Q: What does hybrid DFT (HSE06) give for oxygen vacancy near the SiO2/Si(001) interface (0.5 angstroms inside the SiO2 (amorphous) from interface 1) (remark: one site in one model; shallow levels aren't counted)?
A: The most stable charge state over the full Si bandgap is 0.00 e.